According to learned potential, on a structure that it relaxed and DFT didn't, the (111) face of Heusler ScCu2Ga (space group Fm-3m, #225) has an E_ads(H) from an ML potential on its own relaxed geometry without DFT relaxation of -0.59 eV, a ML-potential ΔE_ads(CH3) on the ML-relaxed, not DFT-relaxed, structure of 0.16 eV and an E_ads(H) − E_ads(CH3) (ML potential energies and geometry, not DFT-relaxed) of -0.75 eV.

At the learned potential, on a structure that it relaxed and DFT didn't level, the (010) face of orthorhombic NdRhSn2 (space group Cmcm, #63) shows an E_ads(H) from an ML potential on its own relaxed geometry without DFT relaxation of -0.09 eV, a ML-potential ΔE_ads(CH3) on the ML-relaxed, not DFT-relaxed, structure of 0.71 eV and an E_ads(H) − E_ads(CH3) (ML potential energies and geometry, not DFT-relaxed) of -0.80 eV.

According to learned potential, on a structure that it relaxed and DFT didn't, the (102) surface of LaCuSbAs (space group P4/nmm) has an E_ads(H) from an ML potential on its own relaxed geometry without DFT relaxation of -0.20 eV, a ML-potential ΔE_ads(CH3) on the ML-relaxed, not DFT-relaxed, structure of 0.40 eV and an E_ads(H) − E_ads(CH3) (ML potential energies and geometry, not DFT-relaxed) of -0.60 eV.

According to learned potential, on a structure that it relaxed and DFT didn't, the (210) face of FeB-type ZrGe has an E_ads(H) from an ML potential on its own relaxed geometry without DFT relaxation of -0.12 eV, an E_ads(N) from an ML potential on its own relaxed geometry without DFT relaxation of -0.51 eV and a ΔE_H* − ΔE_N* (ML potential, geometry relaxed by the same potential and not by DFT) of 0.39 eV.

According to learned potential, on a structure that it relaxed and DFT didn't, the (100) face of monoclinic ordered PdIn0.5Al0.5 (space group P21, #4) has an E_ads(H) from an ML potential on its own relaxed geometry without DFT relaxation of 0.23 eV, a ML-potential ΔE_ads(CO) on the ML-relaxed, not DFT-relaxed, structure of -0.74 eV and an E_ads(H) − E_ads(CO) (ML potential energies and geometry, not DFT-relaxed) of 0.96 eV.